Relaxed structures from a DFT study of Be on Ga's site next to Si on Ga's site in GaAs (F-43m)

They can include metastable forms and reference structures, such as a clean host or a free molecule. Learned potentials proposed many of the starting structures, and made any amorphous part.

A periodic cell (As128BeGa126Si), relaxed in HSE06:
256
Lattice="-11.3671 11.3671 11.3671 11.3671 -11.3671 11.3671 11.3671 11.3671 -11.3671" pbc="T T T"
As 12.786 9.944 -9.944
As 9.944 12.787 -9.944
Ga 11.362 8.524 -8.518
Ga 8.524 11.363 -8.518
As 7.105 7.106 -7.104
As 12.779 7.103 -7.094
As 9.942 9.942 -7.095
As 7.103 12.779 -7.094
Ga 11.351 5.688 -5.664
Ga 17.047 5.684 -5.682
Ga 8.52 8.521 -5.668
Ga 14.193 8.526 -5.667
Ga 5.687 11.351 -5.664
Ga 11.362 11.362 -5.669
Ga 8.526 14.194 -5.667
Ga 5.683 17.048 -5.682
As 7.113 4.278 -4.26
As 12.789 4.265 -4.262
As 4.278 7.114 -4.26
As 15.626 7.105 -4.26
As 4.264 12.789 -4.262
As 7.104 15.627 -4.26
As 9.929 7.107 -4.232
As 7.106 9.929 -4.232
As 12.766 9.937 -4.241
As 9.936 12.766 -4.241
Ga 11.369 2.846 -2.842
Ga 5.717 2.852 -2.841
Ga 2.851 5.718 -2.841
Ga 8.498 5.695 -2.798
Ga 14.201 5.691 -2.834
Ga 5.695 8.498 -2.798
Ga 11.32 8.55 -2.79
Ga 8.55 11.32 -2.789
Ga 2.845 11.369 -2.842
Ga 5.69 14.201 -2.834
As 1.441 1.441 -1.419
As 12.788 1.424 -1.422
As 18.47 1.422 -1.421
As 4.317 4.317 -1.38
As 9.958 4.277 -1.42
As 15.628 4.264 -1.423
As 12.777 7.108 -1.418
As 4.277 9.958 -1.42
As 1.423 12.789 -1.422
As 7.108 12.777 -1.418
As 4.263 15.628 -1.423
As 1.421 18.471 -1.421
As 7.151 7.151 -1.29
As 9.831 9.831 -1.32
Ga 0.01 0.01 0.003
Ga 11.358 0.012 -0.003
Ga 17.047 0.004 0.001
Ga 19.889 2.841 0.002
Ga 2.854 2.854 0.029
Ga 8.525 2.858 -0.033
Ga 14.2 2.854 0.002
Si 5.718 5.718 -0.016
Ga 11.333 5.732 0.029
Ga 2.858 8.525 -0.033
Be 8.515 8.516 0.031
Ga 14.198 8.526 0.002
Ga 5.732 11.334 0.029
Ga 11.311 11.312 -0.022
Ga 0.012 11.359 -0.003
Ga 2.854 14.2 0.002
Ga 8.526 14.198 0.002
Ga 0.004 17.048 0.001
Ga 2.841 19.889 0.002
As 9.86 7.208 1.324
As 7.207 9.861 1.324
As 7.104 -1.424 1.422
As 12.781 -1.413 1.42
As 18.47 -1.419 1.421
As 4.263 1.412 1.423
As 9.93 1.442 1.418
As 15.625 1.427 1.42
As 1.411 4.263 1.423
As 7.072 4.316 1.383
As 12.774 4.282 1.415
As 18.469 4.261 1.424
As 4.316 7.072 1.383
As 1.442 9.93 1.418
As 12.776 9.946 1.419
As -1.413 12.782 1.42
As 4.281 12.774 1.415
As 9.945 12.776 1.419
As 1.427 15.625 1.42
As -1.419 18.471 1.421
As 4.26 18.469 1.424
Ga 5.678 -2.844 2.846
Ga 11.366 -2.839 2.841
Ga 17.05 -2.842 2.841
Ga 8.522 0.005 2.836
Ga 14.207 0.005 2.842
Ga 17.05 2.837 2.849
Ga 5.659 2.855 2.832
Ga 11.366 2.856 2.837
Ga -2.844 5.679 2.846
Ga 2.854 5.66 2.832
Ga 14.203 5.686 2.842
Ga 8.555 5.765 2.798
Ga 0.005 8.523 2.836
Ga 11.331 8.507 2.804
Ga 5.764 8.555 2.798
Ga 8.507 11.331 2.804
Ga -2.84 11.367 2.841
Ga 2.856 11.367 2.837
Ga 0.004 14.207 2.842
Ga 5.686 14.204 2.842
Ga 2.837 17.05 2.849
Ga -2.843 17.05 2.841
Ga 2.834 -0.007 2.851
Ga -0.007 2.835 2.851
As 7.102 1.441 4.245
As 9.925 4.283 4.23
As 1.44 7.103 4.245
As 12.773 7.113 4.246
As 4.282 9.926 4.23
As 7.112 12.773 4.246
As 7.104 -4.264 4.263
As 12.791 -4.261 4.264
As 4.256 -1.424 4.27
As 9.944 -1.415 4.259
As 15.631 -1.418 4.263
As 1.416 1.417 4.269
As 12.783 1.428 4.258
As -1.424 4.256 4.27
As 4.263 4.264 4.274
As 15.628 4.264 4.262
As -4.264 7.104 4.263
As 7.109 7.11 4.263
As -1.416 9.944 4.259
As 9.948 9.948 4.252
As -4.261 12.792 4.264
As 1.427 12.784 4.258
As -1.418 15.631 4.263
As 4.264 15.628 4.262
Ga 11.375 -5.682 5.689
Ga 8.522 -2.838 5.68
Ga 14.212 -2.836 5.684
Ga 5.679 0.012 5.675
Ga 11.366 0.006 5.68
Ga 2.836 2.836 5.691
Ga 14.209 2.842 5.683
Ga 8.524 2.859 5.67
Ga 0.011 5.679 5.675
Ga 5.692 5.693 5.686
Ga 11.36 5.689 5.667
Ga -2.838 8.523 5.68
Ga 2.859 8.525 5.671
Ga 8.534 8.535 5.68
Ga 14.199 8.525 5.674
Ga -5.683 11.375 5.689
Ga 0.005 11.366 5.68
Ga 5.689 11.36 5.667
Ga 11.363 11.364 5.677
Ga -2.836 14.212 5.684
Ga 2.842 14.209 5.683
Ga 8.525 14.2 5.674
As 12.806 -7.101 7.12
As 9.944 -4.262 7.102
As 7.102 -1.413 7.097
As 12.788 -1.416 7.103
As 4.259 1.419 7.108
As 9.943 1.43 7.095
As 1.418 4.259 7.108
As 7.104 4.265 7.106
As 12.781 4.265 7.095
As -1.413 7.103 7.097
As 4.265 7.105 7.106
As 9.948 7.107 7.103
As 15.624 7.105 7.098
As -4.262 9.944 7.102
As 1.43 9.943 7.095
As 7.107 9.948 7.103
As -7.102 12.806 7.12
As -1.416 12.788 7.103
As 4.265 12.781 7.095
As 7.104 15.625 7.098
Ga 11.368 -8.521 8.526
Ga 8.52 -5.684 8.521
Ga 5.679 -2.835 8.522
Ga 11.361 -2.834 8.518
Ga 2.829 -0.003 8.529
Ga 8.524 0.007 8.519
Ga -0.004 2.829 8.529
Ga 5.681 2.843 8.526
Ga 11.367 2.844 8.522
Ga -2.836 5.679 8.522
Ga 2.842 5.681 8.526
Ga 8.528 5.687 8.526
Ga 14.207 5.681 8.521
Ga -5.684 8.52 8.521
Ga 0.007 8.524 8.519
Ga 5.687 8.528 8.526
Ga 11.37 8.527 8.525
Ga -8.522 11.369 8.526
Ga -2.835 11.361 8.518
Ga 2.843 11.368 8.522
Ga 8.527 11.37 8.525
Ga 5.681 14.207 8.521
As 9.942 -7.104 9.945
As 7.101 -4.261 9.943
As 12.78 -4.259 9.945
As 4.258 -1.421 9.947
As 9.944 -1.417 9.944
As 7.104 1.421 9.946
As -1.421 4.258 9.947
As 4.255 4.255 9.949
As 9.947 4.263 9.946
As -4.262 7.102 9.943
As 1.421 7.104 9.946
As 7.105 7.106 9.948
As -7.105 9.943 9.945
As -1.418 9.945 9.944
As 4.262 9.948 9.946
As 9.954 9.954 9.947
As -4.259 12.78 9.945
As 1.395 1.395 9.954
Ga 5.68 -5.682 11.369
Ga 11.358 -5.682 11.365
Ga 8.522 -2.841 11.365
Ga 5.68 -0.001 11.365
Ga 2.825 2.825 11.364
Ga 8.53 2.838 11.366
Ga -5.682 5.68 11.369
Ga -0.001 5.68 11.365
Ga 5.68 5.681 11.366
Ga -2.841 8.522 11.365
Ga 2.838 8.53 11.366
Ga 8.529 8.53 11.368
Ga -5.682 11.358 11.365
As 4.26 -4.259 12.789
As 9.943 -4.263 12.789
As 7.103 -1.419 12.789
As 4.259 1.419 12.787
As -4.26 4.26 12.789
As 1.418 4.259 12.787
As 7.106 4.26 12.786
As -1.42 7.103 12.789
As 4.26 7.106 12.786
Ga 5.681 -2.839 14.212
Ga 2.833 -0.004 14.203
Ga -0.005 2.833 14.203
Ga 5.682 2.84 14.205
Ga -2.84 5.681 14.212
Ga 2.839 5.683 14.205
As 4.26 -1.413 15.634
As 1.422 1.422 15.631
As -1.414 4.26 15.634
As 4.263 4.263 15.627
Ga 2.844 2.844 17.049
Ga 5.684 5.684 17.046
As 1.422 -1.416 18.471
As -1.416 1.422 18.471

A periodic cell (As128BeGa126Si), relaxed in DD-r2SCAN (8.6% exact exchange):
256
Lattice="-11.3151 11.3151 11.3151 11.3151 -11.3151 11.3151 11.3151 11.3151 -11.3151" pbc="T T T"
As 12.728 9.899 -9.898
As 9.898 12.728 -9.898
Ga 11.31 8.485 -8.479
Ga 8.485 11.311 -8.479
As 7.073 7.073 -7.071
As 12.72 7.071 -7.061
As 9.896 9.897 -7.062
As 7.07 12.721 -7.061
Ga 16.969 5.658 -5.656
Ga 5.657 16.969 -5.656
Ga 11.3 5.662 -5.638
Ga 8.481 8.482 -5.642
Ga 14.129 8.487 -5.642
Ga 5.661 11.3 -5.638
Ga 11.31 11.31 -5.643
Ga 8.487 14.129 -5.642
As 12.73 4.245 -4.242
As 7.08 4.257 -4.241
As 4.257 7.081 -4.241
As 9.884 7.074 -4.214
As 15.555 7.072 -4.24
As 7.074 9.885 -4.214
As 12.709 9.892 -4.223
As 4.245 12.73 -4.242
As 9.891 12.709 -4.223
As 7.072 15.555 -4.24
Ga 5.69 2.837 -2.829
Ga 11.317 2.833 -2.828
Ga 2.837 5.691 -2.829
Ga 8.46 5.668 -2.788
Ga 14.136 5.665 -2.82
Ga 5.667 8.461 -2.788
Ga 11.27 8.511 -2.778
Ga 2.832 11.317 -2.828
Ga 8.511 11.271 -2.778
Ga 5.664 14.136 -2.82
As 1.433 1.433 -1.413
As 12.73 1.417 -1.415
As 18.386 1.415 -1.414
As 15.557 4.244 -1.416
As 4.292 4.293 -1.376
As 9.912 4.257 -1.413
As 12.719 7.075 -1.411
As 4.257 9.912 -1.413
As 1.417 12.73 -1.415
As 7.075 12.719 -1.411
As 4.244 15.557 -1.416
As 1.415 18.386 -1.414
As 7.116 7.117 -1.291
As 9.792 9.792 -1.319
Ga 0.009 0.01 0.004
Ga 11.307 0.011 -0.003
Ga 16.97 0.003 0.002
Ga 2.838 2.839 0.028
Ga 8.487 2.843 -0.032
Ga 14.136 2.84 0.002
Ga 19.797 2.828 0.003
Si 5.69 5.69 -0.016
Ga 11.283 5.704 0.03
Ga 2.843 8.487 -0.032
Be 8.479 8.479 0.032
Ga 14.133 8.487 0.002
Ga 0.011 11.307 -0.003
Ga 5.703 11.284 0.03
Ga 11.262 11.263 -0.022
Ga 2.84 14.136 0.002
Ga 8.487 14.134 0.002
Ga 0.003 16.97 0.002
Ga 2.828 19.798 0.003
As 9.82 7.17 1.324
As 7.169 9.821 1.324
As 7.071 -1.418 1.416
As 12.723 -1.407 1.414
As 18.386 -1.413 1.415
As 4.243 1.405 1.417
As 9.886 1.435 1.413
As 15.553 1.42 1.414
As 1.405 4.244 1.417
As 18.384 4.241 1.418
As 7.042 4.292 1.38
As 12.717 4.261 1.409
As 4.292 7.042 1.38
As -1.418 7.071 1.416
As 1.434 9.886 1.413
As 12.718 9.9 1.413
As -1.407 12.723 1.414
As 4.26 12.717 1.409
As 9.9 12.718 1.413
As 1.42 15.554 1.414
As -1.413 18.386 1.415
As 4.241 18.384 1.418
Ga 5.653 -2.831 2.833
Ga 11.314 -2.827 2.829
Ga 16.971 -2.829 2.829
Ga 2.821 -0.007 2.838
Ga 8.483 0.005 2.823
Ga 14.142 0.004 2.829
Ga -0.007 2.822 2.838
Ga 5.634 2.84 2.821
Ga 11.315 2.843 2.825
Ga 16.972 2.824 2.837
Ga 2.84 5.634 2.821
Ga -2.831 5.653 2.833
Ga 8.517 5.735 2.789
Ga 14.139 5.66 2.83
Ga 0.004 8.484 2.823
Ga 5.735 8.517 2.789
Ga 11.281 8.468 2.793
Ga -2.827 11.314 2.829
Ga 2.842 11.315 2.825
Ga 8.468 11.281 2.793
Ga 0.004 14.142 2.829
Ga 5.66 14.139 2.83
Ga -2.83 16.972 2.829
Ga 2.823 16.972 2.837
As 7.071 -4.244 4.244
As 12.732 -4.242 4.245
As 9.898 -1.409 4.241
As 15.559 -1.412 4.244
As 7.07 1.433 4.227
As 12.725 1.421 4.24
As 15.556 4.244 4.243
As 9.881 4.262 4.213
As -4.244 7.071 4.244
As 1.433 7.07 4.227
As 7.077 7.077 4.243
As 12.715 7.08 4.228
As -1.409 9.898 4.241
As 4.261 9.881 4.213
As 9.902 9.902 4.233
As -4.242 12.733 4.245
As 1.42 12.725 4.24
As 7.079 12.716 4.228
As -1.412 15.56 4.244
As 4.244 15.557 4.243
As 4.237 -1.417 4.251
As 1.41 1.41 4.25
As -1.418 4.237 4.251
As 4.244 4.244 4.255
Ga 5.652 0.011 5.65
Ga 8.485 2.845 5.646
Ga 0.01 5.653 5.65
Ga 11.308 5.663 5.643
Ga 2.845 8.486 5.646
Ga 14.135 8.486 5.65
Ga 5.663 11.309 5.643
Ga 8.485 14.135 5.65
Ga 11.322 -5.656 5.663
Ga 8.483 -2.825 5.654
Ga 14.146 -2.823 5.658
Ga 11.314 0.006 5.655
Ga 2.823 2.823 5.665
Ga 14.144 2.829 5.657
Ga 5.666 5.666 5.66
Ga -2.826 8.484 5.654
Ga 8.495 8.495 5.655
Ga -5.656 11.322 5.663
Ga 0.005 11.314 5.655
Ga 11.311 11.312 5.651
Ga -2.824 14.146 5.658
Ga 2.829 14.144 5.657
As 12.746 -7.069 7.087
As 9.898 -4.242 7.07
As 7.07 -1.407 7.065
As 12.729 -1.41 7.071
As 4.239 1.412 7.076
As 9.897 1.423 7.063
As 1.412 4.24 7.076
As 7.072 4.246 7.073
As 12.723 4.245 7.064
As -1.407 7.07 7.065
As 4.245 7.072 7.073
As 9.902 7.074 7.071
As 15.553 7.072 7.067
As -4.243 9.899 7.07
As 1.423 9.898 7.063
As 7.074 9.902 7.071
As -7.07 12.746 7.087
As -1.41 12.73 7.071
As 4.245 12.723 7.064
As 7.071 15.553 7.067
Ga 11.316 -8.483 8.488
Ga 8.481 -5.658 8.483
Ga 5.653 -2.823 8.484
Ga 11.308 -2.821 8.479
Ga 2.816 -0.003 8.49
Ga 8.485 0.007 8.481
Ga -0.004 2.817 8.49
Ga 5.655 2.83 8.487
Ga 11.315 2.831 8.484
Ga -2.823 5.653 8.484
Ga 2.829 5.655 8.487
Ga 8.489 5.661 8.487
Ga 14.142 5.655 8.483
Ga -5.658 8.481 8.483
Ga 0.006 8.485 8.481
Ga 5.661 8.489 8.487
Ga 11.318 8.488 8.486
Ga -8.483 11.316 8.488
Ga -2.822 11.309 8.479
Ga 2.83 11.315 8.484
Ga 8.488 11.318 8.486
Ga 5.655 14.142 8.483
As 9.897 -7.072 9.9
As 7.069 -4.242 9.898
As 12.721 -4.24 9.9
As 4.239 -1.415 9.902
As 9.899 -1.411 9.899
As 1.39 1.39 9.909
As 7.071 1.415 9.901
As -1.415 4.239 9.902
As 4.235 4.236 9.904
As 9.902 4.243 9.901
As -4.242 7.069 9.898
As 1.415 7.071 9.901
As 7.073 7.073 9.902
As -7.072 9.897 9.9
As -1.412 9.899 9.899
As 4.243 9.902 9.901
As 9.908 9.908 9.902
As -4.24 12.721 9.9
Ga 5.654 -5.656 11.317
Ga 11.306 -5.656 11.314
Ga 8.482 -2.828 11.313
Ga 5.654 -0.001 11.314
Ga 2.813 2.813 11.312
Ga 8.49 2.825 11.315
Ga -5.656 5.654 11.317
Ga -0.001 5.654 11.314
Ga 5.654 5.655 11.314
Ga -2.828 8.483 11.313
Ga 2.825 8.491 11.315
Ga 8.49 8.49 11.316
Ga -5.656 11.306 11.314
As 4.24 -4.24 12.731
As 7.07 -1.413 12.731
As 4.239 1.412 12.729
As -4.24 4.241 12.731
As 1.412 4.24 12.729
As 7.073 4.241 12.728
As -1.414 7.071 12.731
As 4.241 7.073 12.728
Ga 5.655 -2.826 14.147
Ga 2.82 -0.004 14.139
Ga -0.005 2.82 14.139
Ga 5.656 2.827 14.14
Ga -2.827 5.655 14.147
Ga 2.826 5.656 14.14
As 4.24 -1.407 15.563
As 1.415 1.415 15.56
As -1.408 4.241 15.563
As 4.243 4.244 15.556
Ga 2.83 2.831 16.971
Ga 5.657 5.658 16.968
As 1.415 -1.41 18.387
As -1.41 1.416 18.387

A periodic cell (As128BeGa126Si), relaxed in r2SCAN:
256
Lattice="-11.3357 11.3357 11.3357 11.3357 -11.3357 11.3357 11.3357 11.3357 -11.3357" pbc="T T T"
As 12.751 9.917 -9.916
As 9.916 12.751 -9.916
Ga 11.331 8.501 -8.494
Ga 8.5 11.331 -8.494
As 7.086 7.086 -7.084
As 12.743 7.083 -7.074
As 9.914 9.915 -7.075
As 7.083 12.744 -7.074
Ga 17 5.668 -5.666
Ga 8.497 8.497 -5.653
Ga 14.155 8.503 -5.652
Ga 11.331 11.331 -5.653
Ga 8.502 14.155 -5.652
Ga 5.668 17 -5.666
Ga 11.32 5.672 -5.648
Ga 5.671 11.32 -5.648
As 7.093 4.265 -4.249
As 12.753 4.253 -4.25
As 4.265 7.094 -4.249
As 9.902 7.087 -4.221
As 15.583 7.085 -4.248
As 7.087 9.903 -4.221
As 12.731 9.91 -4.23
As 9.909 12.732 -4.23
As 4.252 12.754 -4.25
As 7.085 15.584 -4.248
Ga 5.701 2.842 -2.834
Ga 11.337 2.838 -2.834
Ga 2.842 5.701 -2.834
Ga 8.475 5.679 -2.793
Ga 14.162 5.675 -2.825
Ga 5.678 8.476 -2.793
Ga 11.29 8.527 -2.783
Ga 2.837 11.338 -2.834
Ga 8.527 11.291 -2.783
Ga 5.675 14.162 -2.825
As 1.436 1.436 -1.415
As 12.753 1.42 -1.418
As 18.419 1.418 -1.417
As 4.3 4.3 -1.379
As 9.93 4.265 -1.416
As 15.585 4.252 -1.419
As 12.742 7.088 -1.414
As 4.265 9.931 -1.416
As 7.088 12.742 -1.414
As 1.419 12.754 -1.418
As 4.252 15.585 -1.419
As 1.417 18.419 -1.417
As 7.131 7.132 -1.293
As 9.808 9.809 -1.32
Ga 0.009 0.01 0.004
Ga 11.327 0.011 -0.003
Ga 17 0.004 0.002
Ga 2.844 2.844 0.028
Ga 8.502 2.849 -0.032
Ga 14.161 2.846 0.002
Ga 19.834 2.834 0.003
Si 5.701 5.702 -0.016
Ga 11.304 5.715 0.03
Ga 2.848 8.503 -0.032
Be 8.494 8.495 0.031
Ga 14.159 8.503 0.002
Ga 0.011 11.328 -0.003
Ga 5.714 11.304 0.03
Ga 11.282 11.283 -0.022
Ga 2.845 14.162 0.002
Ga 8.502 14.159 0.002
Ga 0.003 17.001 0.002
Ga 2.833 19.834 0.003
As 9.837 7.184 1.325
As 7.184 9.837 1.325
As 7.084 -1.42 1.419
As 12.746 -1.409 1.417
As 18.419 -1.415 1.418
As 4.251 1.407 1.42
As 9.904 1.437 1.415
As 15.582 1.423 1.417
As 18.417 4.249 1.421
As 1.407 4.251 1.42
As 7.055 4.3 1.383
As 12.74 4.269 1.411
As -1.421 7.084 1.419
As 4.3 7.056 1.383
As 1.437 9.904 1.415
As 12.741 9.918 1.416
As -1.409 12.747 1.417
As 4.268 12.74 1.412
As 9.918 12.741 1.416
As 1.422 15.582 1.417
As -1.416 18.42 1.418
As 4.248 18.418 1.421
Ga 5.663 -2.836 2.838
Ga 11.335 -2.832 2.834
Ga 17.002 -2.834 2.834
Ga 2.826 -0.007 2.843
Ga 8.499 0.005 2.829
Ga 14.168 0.004 2.835
Ga -0.007 2.827 2.843
Ga 5.644 2.845 2.826
Ga 11.335 2.848 2.83
Ga 17.003 2.829 2.842
Ga 2.845 5.644 2.826
Ga -2.836 5.663 2.838
Ga 8.532 5.746 2.794
Ga 14.165 5.67 2.835
Ga 0.005 8.499 2.829
Ga 5.746 8.533 2.794
Ga 11.301 8.483 2.798
Ga -2.832 11.335 2.834
Ga 2.847 11.336 2.83
Ga 8.483 11.302 2.798
Ga 0.004 14.168 2.835
Ga 5.67 14.165 2.835
Ga -2.835 17.003 2.834
Ga 2.829 17.003 2.842
As 9.916 -1.412 4.248
As 7.083 1.436 4.235
As 12.748 1.423 4.247
As 9.899 4.27 4.221
As 1.435 7.083 4.235
As 12.738 7.093 4.236
As -1.412 9.917 4.248
As 4.269 9.9 4.221
As 9.92 9.92 4.24
As 1.423 12.748 4.247
As 7.092 12.739 4.236
As 7.084 -4.252 4.252
As 12.755 -4.249 4.253
As 4.244 -1.42 4.259
As 15.588 -1.414 4.252
As 1.412 1.413 4.258
As -1.42 4.245 4.259
As 4.251 4.252 4.263
As 15.585 4.252 4.251
As -4.252 7.084 4.252
As 7.09 7.09 4.251
As -4.25 12.756 4.253
As -1.415 15.588 4.252
As 4.252 15.585 4.251
Ga 11.343 -5.666 5.674
Ga 8.499 -2.83 5.665
Ga 14.172 -2.828 5.668
Ga 5.663 0.011 5.66
Ga 11.334 0.006 5.665
Ga 2.828 2.829 5.676
Ga 14.17 2.834 5.668
Ga 8.501 2.851 5.656
Ga 0.01 5.663 5.66
Ga 5.676 5.677 5.67
Ga 11.329 5.673 5.653
Ga -2.831 8.499 5.665
Ga 2.85 8.501 5.656
Ga 8.511 8.511 5.665
Ga 14.161 8.501 5.66
Ga -5.667 11.343 5.674
Ga 0.005 11.335 5.665
Ga 5.673 11.329 5.653
Ga 11.332 11.332 5.662
Ga -2.829 14.172 5.668
Ga 2.834 14.17 5.668
Ga 8.501 14.161 5.66
As 12.769 -7.082 7.1
As 9.916 -4.25 7.083
As 7.083 -1.409 7.078
As 12.753 -1.412 7.084
As 4.247 1.415 7.089
As 9.915 1.426 7.076
As 1.414 4.247 7.089
As 7.085 4.254 7.086
As 12.746 4.253 7.076
As -1.409 7.083 7.078
As 4.253 7.085 7.086
As 9.92 7.087 7.084
As 15.581 7.085 7.08
As -4.25 9.917 7.083
As 1.425 9.916 7.076
As 7.087 9.92 7.084
As 4.253 12.746 7.076
As -7.083 12.77 7.1
As -1.413 12.753 7.084
As 7.084 15.582 7.08
Ga 11.336 -8.498 8.503
Ga 8.496 -5.668 8.498
Ga 5.663 -2.828 8.499
Ga 11.329 -2.827 8.495
Ga 2.822 -0.003 8.506
Ga 8.5 0.007 8.496
Ga -0.004 2.822 8.506
Ga 5.665 2.835 8.503
Ga 11.336 2.836 8.499
Ga -2.828 5.664 8.499
Ga 2.834 5.666 8.503
Ga 8.504 5.671 8.503
Ga 14.167 5.665 8.498
Ga -5.669 8.497 8.498
Ga 0.006 8.5 8.496
Ga 5.671 8.505 8.503
Ga 11.338 8.503 8.502
Ga -8.499 11.337 8.503
Ga -2.827 11.329 8.495
Ga 2.835 11.336 8.499
Ga 8.503 11.339 8.502
Ga 5.665 14.168 8.498
As 9.915 -7.085 9.918
As 7.081 -4.249 9.916
As 12.744 -4.247 9.918
As 4.246 -1.417 9.92
As 9.916 -1.414 9.917
As 1.392 1.392 9.927
As 7.084 1.417 9.919
As -1.418 4.247 9.92
As 4.243 4.243 9.922
As 9.92 4.251 9.919
As -4.25 7.082 9.916
As 1.417 7.084 9.919
As 7.086 7.086 9.92
As -7.085 9.915 9.918
As -1.414 9.917 9.917
As 4.25 9.92 9.919
As 9.926 9.926 9.92
As -4.248 12.744 9.918
Ga 5.664 -5.666 11.338
Ga 11.326 -5.666 11.334
Ga 8.498 -2.833 11.334
Ga 5.664 -0.001 11.334
Ga 2.817 2.818 11.333
Ga 8.506 2.83 11.335
Ga -5.667 5.664 11.338
Ga -0.001 5.664 11.334
Ga 5.665 5.665 11.335
Ga -2.833 8.498 11.334
Ga 2.83 8.506 11.335
Ga 8.505 8.506 11.337
Ga -5.667 11.327 11.334
As 4.248 -4.248 12.754
As 7.083 -1.416 12.754
As 4.247 1.415 12.752
As -4.248 4.248 12.754
As 1.414 4.247 12.752
As 7.086 4.249 12.751
As -1.416 7.084 12.754
As 4.248 7.086 12.751
Ga 5.665 -2.832 14.173
Ga 2.825 -0.005 14.164
Ga -0.005 2.825 14.164
Ga 5.666 2.832 14.166
Ga -2.832 5.665 14.173
Ga 2.832 5.667 14.166
As 4.248 -1.41 15.591
As 1.418 1.418 15.588
As -1.41 4.249 15.591
As 4.251 4.252 15.584
Ga 2.835 2.836 17.001
Ga 5.668 5.668 16.999
As 1.418 -1.413 18.42
As -1.413 1.418 18.42
